First-principles data

Task: estimate the HSE06 hybrid DFT result for a Cs dopant on a K site in GaHK (C2/m) (1 in every 24 substituted) (remark: doubtful).
Answer: calculated widest gap near the Fermi level 0.260 eV and calculated gap between filled and empty levels 0.260 eV